Calculated properties

HSE06+rVV10 on r²SCAN+rVV10 geometries gives single Ga atom on free-standing ML 1H-MoTe2 with one empty Te column (remark: the same calculation in r2SCAN+rVV10 missed its lab check) a transition-state energy for penetration relative to the free atom of -2.45 eV and a transition-state energy of through-layer migration, adatom on the pristine layer as reference of -0.81 eV.
r²SCAN+rVV10 gives one S atom on free-standing monolayer h-BN with a six-atom hole (one ring) whose 6 rim atoms each carry one H (remark: not checked against measurements; roughly relaxed, and needn't be a minimum or a saddle) an energy with respect to the isolated atom, constrained at the neck of the widest channel of 1.15 eV.
rev-vdW-DF2 on r²SCAN+rVV10 geometries gives Hf single atom on a free-standing 1H-MoTe2 monolayer with a single O-for-Te substitution in the top Te layer (remark: the same calculation in r2SCAN+rVV10 missed its lab check; the top is a crossing of two electronic states; the atom pulls one of the sheet's from its place) a transition-state energy for penetration relative to the free atom of -1.81 eV and a transition-state energy of through-layer migration, adatom on the pristine layer as reference of 0.04 eV.
HSE06+rVV10 on r²SCAN+rVV10 geometries predicts that one Zr atom on free-standing monolayer 1T-TiS2 with two S vacancies, one in each face and as close as they can be (remark: the same calculation in r2SCAN+rVV10 missed its lab check; the empty opening is metastable) has a transition-state energy for penetration relative to the free atom of -5.79 eV and a transition-state energy of through-layer migration, adatom on the pristine layer as reference of 0.39 eV.
r²SCAN+rVV10 gives a single H atom on freestanding graphene with a pore formed by removing one C₆ ring and replacing the 6 edge atoms with O (remark: not checked against measurements; roughly relaxed, and needn't be a minimum or a saddle) an energy with respect to the isolated atom, constrained at the neck of the widest channel of -0.05 eV.
RPBE on r²SCAN+rVV10 geometries gives one cesium atom on an unsupported 1T-phase HfSe2 monolayer with one selenium vacancy on the upper side (remark: the same calculation in r2SCAN+rVV10 missed its lab check; may not be converged) a transition-state energy for penetration relative to the free atom of 3.62 eV and a transition-state energy of through-layer migration, adatom on the pristine layer as reference of 5.94 eV.
r²SCAN+rVV10 predicts that one Br atom on free-standing monolayer 1H-WS2 with a double S vacancy spanning both faces at minimum separation (remark: r2SCAN+rVV10 missed the one such barrier measured; bonds of the sheet break open; new bonds form within the sheet; an electronic state is unsure) has a transition-state energy for permeation relative to the free atom of 2.09 eV, a transition-state energy for crossing the sheet vs. ½ Br2 of 3.24 eV and a relative energy of the penetration transition state, pristine-sheet adatom reference of 2.77 eV.
r²SCAN+rVV10 predicts that one Si atom on free-standing graphene with a four-atom hole (one C and its three neighbours) (remark: not checked against measurements; roughly relaxed, and needn't be a minimum or a saddle) has an energy with respect to the isolated atom, constrained at the neck of the widest channel of 0.14 eV.
HSE06+rVV10 on r²SCAN+rVV10 geometries predicts that one Sc atom on suspended single-layer 1T-PtSe2 with a closest-spaced pair of V_Se, one per face (remark: the same calculation in r2SCAN+rVV10 missed its lab check; may not be converged) has a transition-state energy for penetration relative to the free atom of -5.99 eV and a transition-state energy of through-layer migration, adatom on the pristine layer as reference of -1.72 eV.
rev-vdW-DF2 on r²SCAN+rVV10 geometries gives one O atom on free-standing graphene with a divacancy whose 4 rim atoms are replaced by O (remark: r2SCAN+rVV10 missed the one such barrier measured; bonds of the sheet break open; changing places with one of the sheet's atoms may be far easier; changing places with one of the sheet's atoms is probably far easier; partly strain, at r2SCAN+rVV10's lattice constant) a transition-state energy for permeation relative to the free atom of -2.25 eV, a transition-state energy for crossing the sheet vs. ½ O2 of 0.81 eV and a relative energy of the penetration transition state, pristine-sheet adatom reference of -0.07 eV.
RPBE on r²SCAN+rVV10 geometries predicts that isolated Cr atom on substrate-free 1H-WS2 single layer with two side-by-side through-thickness S divacancies (remark: the same calculation in r2SCAN+rVV10 missed its lab check) has a transition-state energy for penetration relative to the free atom of -0.06 eV.
rev-vdW-DF2 on r²SCAN+rVV10 geometries gives an individual Br atom on a defect-free, free-standing trigonal prismatic (1H) MoS2 monolayer (remark: r2SCAN+rVV10 missed the one such barrier measured; bonds of the sheet break open; new bonds form within the sheet; the top may be in a higher spin state; partly strain, at r2SCAN+rVV10's lattice constant) a transition-state energy for permeation relative to the free atom of 7.45 eV and a transition-state energy for crossing the sheet vs. ½ Br2 of 8.69 eV.